Computed values

According to DFT (r2SCAN), Nb14InSn (Cmmm) has an interband ε2 at 3 eV of 17 and an interband ε2 at 5 eV of 14.